Calculated properties

## BaSrAsI (R3m), +0.8% equibiaxial strain in (11$\bar{2}$0)
hybrid DFT (HSE06) results
ε$_{zz}$ (z normal to the (11$\bar{2}$0) plane): -0.476 %

## zinc monoxide (ZnO) (P6$_{3}$mc), +0.5% equibiaxial strain in (11$\bar{2}$0)
hybrid DFT (HSE06) results
ε$_{zz}$ (z normal to the (11$\bar{2}$0) plane): -0.525 %